Pt6ScY5 (space group C2/m), neutral platinum vacancy defect (next to 6 Pt, 1 Sc and 7 Y), vs. pure elements, 24 atoms/cell; HSE (remark: doubtful: it includes the strain energy of another functional's geometry); formation energy E_f: 2.22 eV